Computed values

Within r²SCAN, S on Ir's site in fcc Ir (space group Fm-3m) (remark: the same calculation in PBEsol missed its lab check) is found to have a relaxation volume of 2.5 Å³, a slope of the formation energy with tensile biaxial strain in the (111) plane of -86 meV/%, a slope of the formation energy with tensile strain under uniaxial stress along [100] (minimum over orientations) of -45 meV/% and a slope of the formation energy with tensile strain under uniaxial stress along [100] (maximum over orientations) of -16 meV/%.

Within harmonic transition-state theory on r²SCAN+rVV10//rev-vdW-DF2, conversion of the ring species cyclo[CCH(O)CH2CH2CCHCH2CH2]* to cyclo[CCH(O)CH2CH2CCHCH2CH]* with release of H* onto Ru(0001) (remark: the same calculation in rev-vdW-DF2 missed its lab check on barriers) is found to have a log10 of the forward rate constant in s⁻¹ (200 °C) of 10.4, a log10 of the forward rate constant in s⁻¹ (300 °C) of 10.9, a log10 of the forward rate constant in s⁻¹ (400 °C) of 11.3 and a log10 of the backward rate constant in s⁻¹ (300 °C, per site at unit coverages) of 7.2.

Within B3LYP-D4/C-PCM, the second transition state in the aqueous cleavage of the Si-Si bond of Si(OH)3-SiH2OH (a cluster model of silicon) by F⁻ (3 further explicit waters, etchant at 1 mol/L, associative path; at this point: Si-Si breaks) is found to have a Si-Si distance (bond to the leaving group) of 3.094 Å and a magnitude of the imaginary frequency of 137 cm-1.

Within r²SCAN molecular dynamics, a PKA on the N sublattice of Si3N4 (one simulation in a 182-atom β-Si3N4 cell at 0 K, 20.6 eV transferred to an atom outside the threefold axes with 3 bonds to Si, momentum tilted approx. 3° from [0001] and 34° from the direction of a bonded neighbour, N atom at forward distance 2.9 Å and lateral offset 0.1 Å) is found to have a number of atoms left out of place (interstitial, shifted or on another element's site) of 1, a number of atoms that took a like atom's site of 0.00 and a final distance of the struck atom from its site of 1.4 Å.

the gas-phase reaction [WMe5]2 → 2 WMe5 was studied in PBE0-D3(BJ) (remark: not checked against measurements), where its dissociation enthalpy at 298 K equals 12.9 kJ/mol and its reaction entropy at 298 K and 1 bar equals 284 J/(mol K).

A C vacancy in 4H-SiC (quasi-cubic C site, spin moment 0 μB in charge state 0 and 1 μB in charge state -1) was studied in DD-r²SCAN (remark: a lower electronic state was found; one charge is never the lowest (negative U); the carrier changes its orbital on the way; from an extrapolated curve; such barriers missed their lab check, and real ones can be far lower), where its classical capture barrier from the configuration-coordinate curves (electron capture at charge 0) equals 0.00 eV.

C-site Si near the boundary between SiO2 and polar-face 4H-SiC (in 4H-SiC, 3.8 Å from Si-face SiO2/4H-SiC(0001) interface 1, site coordinated by 4 Si) was studied in HSE (remark: one site in one model), where its net spin moment (charge state +2) equals 2 μB, its length of the Si atom's shortest bond, to Si (charge state +2) equals 2.21 Å, its intrinsic atomic orbital (IAO) charge of the Si atom (charge state +2) equals 0.02 e and its largest Hirshfeld spin of one atom, on Si (charge state +2) equals 0.44 μB.

Within LDA, m-phase ZrO2 (P21/c) containing lutetium at 3.12% and tantalum at 3.12% of all cations (fully relaxed, single Zr30LuTaO64 SQS) is found to have a mean static permittivity (at fixed strain) of 19.6, a lowest principal static permittivity (at fixed strain) of 15.9, a middle principal static permittivity (at fixed strain) of 20.4 and a highest principal static permittivity (at fixed strain) of 22.4.

the surface reaction AlCl3(ads) + CoCl2(ads) → AlCl4(ads) + CoCl(ads) on Al/Co-terminated CoAl(110) was studied in RPBE//rev-vdW-DF2 (remark: may include the slab's own magnetism; only an estimate, as no saddle converged), where its activation barrier from the separately adsorbed reactants equals 1.08 eV.

Within transition-state theory on r²SCAN+rVV10, the etch step NF3(g) → F (on 1 Si) + NF2 (on 1 Si) (NF3 breaking its N-F bond) on p(2×2) asymmetric-dimer reconstruction of bare Si(100) (simulation cell with a 1.18 nm² cross-section parallel to the surface) (remark: not checked against measurements) is found to have a log10 of the rate of crossing the barrier in s⁻¹ (from the gas at 1 Torr, per free site, 25 °C) of 3.9, a log10 of the rate of crossing the barrier in s⁻¹ (from the gas at 1 Torr, per free site, 250 °C) of 3.0, a log10 of the rate of crossing the barrier in s⁻¹ (from the gas at 1 Torr, per free site, 600 °C) of 2.7, a log10 of the rate constant of crossing the barrier in s⁻¹ (from the adsorbed state, 25 °C) of 10.8, a log10 of the rate constant of crossing the barrier in s⁻¹ (from the adsorbed state, 250 °C) of 11.6 and a log10 of the rate constant of crossing the barrier in s⁻¹ (from the adsorbed state, 600 °C) of 12.0.

a free-standing (101) film of 6 cation layers cut from rutile (P42/mnm) TiO2 (at +2% biaxial strain, bare) was studied in one-shot HSE06 on r²SCAN+rVV10 orbitals and geometries (remark: not checked against measurements; these methods wrongly put other TiO2 phases below rutile), where its energy relative to the bulk rutile (P42/mnm) phase without strain equals 313.3 meV per cation and its energy of the equally strained crystal that it was cut from relative to the bulk rutile (P42/mnm) phase without strain equals 34.0 meV per cation.

Within LDA, Al–Ge co-doped polar o-phase Hf0.5Zr0.5O2 (Pca2_1) with Al on 6.25% and Ge on 3.12% of cation sites, compensated by vacancies on 1.56% of O sites (zero external stress, one Zr15Hf14Al2GeO63 SQS supercell, one domain, index 1 for the long axis and 3 for the polar axis, pointing along P relative to fluorite) (remark: not checked against measurements; uncertain, as one strain is very soft) is found to have a piezoelectric constant d33 of -2.0 pm/V, a piezoelectric constant d31 of -1.8 pm/V, a piezoelectric constant d32 of -2.6 pm/V, a piezoelectric constant d15 of -2.9 pm/V and a piezoelectric constant d24 of 14.1 pm/V.

Within r²SCAN, interstitial O2 in an amorphous In–Ga–Zn oxide with atomic ratio In:Ga:Zn = 1:3:2 (charge -1, as a superoxide ion, with O bonded to Ga at 2.17 Å, and O bonded to Zn at 2.05 Å, In at 2.51 Å) (remark: a learned potential made the glass) is found to have a O-O bond length of 1.326 Å, a highest harmonic wavenumber of the defect's atoms, with the host held of 1168 cm-1 and a mean Bader charge of that O of -0.40 e.

An I atom (bonded to Si and Ni of the surface; one of 2 alike) of reacted SiI4 (split into I2Si (on Ni and Si) and 2 × I (on Ni and Si)) on clean (010) face of orthorhombic NiSi (Pnma, shortest axis b) (surface concentration Γ = 0.89 nm⁻²) was studied in PBEsol ΔSCF on r²SCAN+rVV10 geometries (remark: its lab check passed, but had no case like this; the thin slab distorts; the surface is metastable, as it has a lower form; other products may be lower), where its core-level I 3d5/2 binding energy (from the Fermi level, calibrated to one measured line) equals 619.55 eV.

the H-transfer step from adsorbed BHF2 to the Mo(110) surface, BHF2* → BF2* + H* was studied in rev-vdW-DF2 (remark: this method missed its lab check), where its activation barrier from the adsorbed reactant equals 0.19 eV and its energy of the transition state relative to the gas-phase reactant equals -0.97 eV.

Within r²SCAN+rVV10, the band of the O-H stretch of hydrogen-bonded OH bonded to Si (the higher in wavenumber of 2 such; one mode per cell) at the reacting site before the step O-SiHCl2* + H2O → O-SiHCl(OH)* + HCl (earlier: SiHCl3 binds at O-H and loses Cl as HCl) on amorphous SiO2 slab bearing 4.1 OH per square nanometer of surface (cell covering 1.5 square nanometres) (remark: such values missed their lab check in r2SCAN+rVV10; one small patch, and a learned potential made the glass; rough for a hydrogen-bonded group) is found to have an anharmonic wavenumber (Morse estimate) of 3332 cm-1.

A C atom (in C2H6Al; bonded to 3 H and Al, and to Al of the surface) of reacted AlMe2Cl (split into C2H6Al (on Al and F) and Cl (on Al)) on AlN(0001), with three F for every four top Al atoms (coverage 1.00 per nm²) was studied in HSE06 ΔSCF on r²SCAN+rVV10 geometries (remark: its lab check passed, but had no case like this; the slab has an unscreened polarization field; the slab's own field lowers the top's lines by roughly 0.55 eV against the substrate's; other products may be lower), where its core-level C 1s binding energy (from the vacuum level of the adsorbate-free surface, calibrated to one measured line) equals 290.48 eV.

A substitutional Sn dopant in face-centered cubic Au was studied in r²SCAN (remark: the same calculation in PBEsol missed its lab check), where its isotropic principal value of the elastic dipole (positive if it expands the crystal) equals 4.7 eV.

The reaction Zr(Me2amd)* + 3 F* → Zr vacancy + ZrF3(Me2amd)(g) (Me2amd = N,N'-dimethylacetamidinate) at a top Zr atom (originally bonded to 6 F) on beta-ZrF4 (100) (simulation cell with a 1.54 nm² cross-section parallel to the surface) was studied in HSE06-D3(BJ)//r²SCAN+rVV10 (remark: not checked against measurements), where its desorption energy of the etch product equals 3.73 eV.

SiCl3N(CH3)2 adsorbed at the Ru/Si-terminated (110) face of CsCl-type RuSi was studied in optB88-vdW//rev-vdW-DF2 (remark: the same calculation in rev-vdW-DF2 missed its lab check), where its adsorption energy (negative if bound) equals -0.82 eV and its formation energy (against CH4(g), NH3(g), SiH4(g), HCl(g) and H2(g)) equals -2.04 eV.

the aqueous oxidation of the Si-Si bond of SiH(OSiH3)(SiH3)-SiH3 (a cluster model of silicon's native oxide) by peracetic acid (stepwise oxidation mechanism, 3 additional explicit waters, etchant concentration 1 mol/L) was studied in ωB97M-V/C-PCM//B3LYP-D4 (remark: this method missed its lab check; the change with temperature is unreliable), where its log10 of the Eyring rate per bond in s⁻¹ (80 °C, 1 mol/L of etchant) equals -4.1.

A Zn atom (bonded to 4 O and 1 H; to 4 O without the defect; 1.95 Å from the defect) at an O vacancy holding one H (charge -1; as H on metal; the missing O was bonded to 2 Ga and 1 Zn; nearest metals Ga at 1.6 Å, Zn at 2.0 Å, In at 3.0 Å, Zn at 3.2 Å and Zn at 3.4 Å) in amorphous In-Ga-Zn-O (In:Ga:Zn = 1:1:2) was studied in r²SCAN (remark: not checked against measurements; a learned potential made the glass; it may ionize in a larger cell; metals trap two of the electrons, and in HSE06 such forms are almost never as stable as charge +1; includes a lasting rearrangement of the glass; without the cell's charged background, about 0.2 eV higher per unit of positive charge; with the core hole its sign may differ), where its initial-state Zn 1s binding-energy shift (relative to its element's mean in the defect-free film) equals -0.05 eV and its initial-state Zn 1s binding-energy shift (relative to the same atom without the defect) equals 0.05 eV.

SiGe (F-43m) at a substitutional In doping level of 7.3×10²⁰ cm⁻³ (Si-site dopant fraction x = 3.12%) (ordered alloy, neutral dopants in a periodic supercell, undoped r2SCAN lattice parameters, without SOC) was studied in LAK on r²SCAN geometries (remark: not checked against measurements), where its shift of the valence band edge on doping (aligned at the host's cores) equals 0.190 eV, its spectral weight kept by the valence band edge equals 86 %, its share of the valence band edge on In equals 6.4 %, its shift of the conduction band edge on doping (aligned at the host's cores) equals 0.051 eV, its spectral weight kept by the conduction band edge equals 98 % and its share of the conduction band edge on In equals 0.9 %.

Mg on Al's site next to interstitial H in theta-Al2O3 (space group C2/m) (in its lowest form at each charge) was studied in HSEsol (remark: not checked against measurements), where its relaxation volume (charge +1, Fermi level at the valence band top) equals 7.6 Å³ and its relaxation volume (charge +1, Fermi level at the conduction band bottom) equals 14.8 Å³.

Within RPBE on rescaled r²SCAN geometries, the O-S pair (interstitial O and S on Cu's site) in Cu (space group Fm-3m) (108-site supercell) (remark: not checked against measurements; only an order of magnitude, with no vibrational entropy) is found to have a log10 of the equilibrium pairing constant (the pairs' concentration over the product of the lone atoms', all per host atom, in dilute solution at 100 °C) of 4.4 and a log10 of the equilibrium pairing constant (the pairs' concentration over the product of the lone atoms', all per host atom, in dilute solution at 400 °C) of 2.9.

Within r²SCAN, Be interstitial in a-SiO2 (net charge 0, mean of per-cell minimum-energy sites) (remark: not checked against measurements; a learned potential made the glass) is found to have a solution energy (against bulk Be) of 0.25 eV and a solution energy (against a free Be atom) of -3.54 eV.

Within r²SCAN with a full core hole, an O atom (of a hydroxyl; neighbours Ga at 1.98 Å (which has 5 O), In at 2.21 Å (5 O), In at 2.54 Å (6 O); H at 0.975 Å; 0.98 Å from the defect) at interstitial H (charge +1; as a hydroxyl; nearest metals Ga at 2.5 Å, In at 2.7 Å, In at 2.8 Å, Ga at 3.1 Å and In at 3.1 Å) in amorphous InGaZnO4 (1 eV broadening applied, energy calibrant: measured ZnO peak) (remark: not checked against measurements; a learned potential made the glass) is found to have a peak cross-section of the O K-edge absorption (1st of 2 peaks) of 1.82 Mb and a peak cross-section of the O K-edge absorption (2nd of 2 peaks) of 0.41 Mb.

a free pair of neutral carbon and strontium atoms (lowest state found, impact parameter b = 0, vs. E_cm) was studied in scalar-relativistic ωB97M-V (remark: not checked against measurements), where its distance of closest approach (at 1000 eV) equals 0.3931 Å and its distance of closest approach (at 3000 eV) equals 0.2454 Å.

Within r²SCAN, polar orthorhombic HfO2 (space group 29) with cation-site In at 12.5% and compensating O vacancies on 3.12% of the O sublattice (zero external stress, one Hf28In4O62 SQS supercell, one domain, index 1 for the long axis and 3 for the polar axis, pointing along P relative to fluorite) (remark: not checked against measurements) is found to have a piezoelectric constant e33 of -1.14 C/m², a piezoelectric constant e31 of -1.65 C/m², a piezoelectric constant e32 of -1.15 C/m², a piezoelectric constant e15 of -0.19 C/m² and a piezoelectric constant e24 of 0.57 C/m².

gaseous Ru(O)H2 (name: dihydridooxoruthenium) was studied in binary-encounter-Bethe (BEB) theory on Hartree-Fock orbitals with an ωB97M-V threshold (remark: not checked against measurements; Hartree-Fock's electronic state may differ from DFT's), where its total electron-impact ionization cross section at 70 eV equals 7.02 Å², its total electron-impact ionization cross section at 100 eV equals 7.02 Å², its total electron-impact ionization cross section at 200 eV equals 5.88 Å², its total electron-impact ionization cross section at 500 eV equals 3.62 Å² and its total electron-impact ionization cross section at 1000 eV equals 2.24 Å².

Within r²SCAN+rVV10, Lu-substituted wurtzite Ga0.75Sc0.25N (2.08% cation-site substitution) (fully relaxed, single Ga35Sc12LuN48 SQS) is found to have an effective coordination number of Ga of 4.0, a mean bond length of Ga of 1.957 Å, an effective coordination number of Sc of 4.0, a mean bond length of Sc of 2.076 Å, an effective coordination number of Lu of 4.0 and a mean bond length of Lu of 2.144 Å.

Within ωB97M-V//PBE0-D3(BJ), the gas-phase reaction HfCl3(OEt) → HfCl2(OEt) + Cl (remark: not checked against measurements) is found to have a bond dissociation enthalpy at 298 K of 512.0 kJ/mol, a Gibbs energy of reaction at 298 K and 1 bar of 468 kJ/mol, a Gibbs energy of reaction at 500 K and 1 bar of 438 kJ/mol and a Gibbs energy of reaction at 700 K and 1 bar of 407 kJ/mol.